Simulation summary

PtCuKS3 [P-31m]; DFT-r2SCAN; shear modulus: 30 GPa; Young's modulus (Y): 78 GPa
Cu3Mg [Pm-3m]; DFT-r2SCAN; shear modulus: 46 GPa; Young's modulus (Y): 121 GPa
TaLu2S6 [P-31m]; r2SCAN+D4; shear modulus: 14 GPa; Young's modulus (Y): 38 GPa
NbInZn2N4 [I-42m]; r2SCAN+rVV10; shear modulus: 59 GPa; Young's modulus (Y): 157 GPa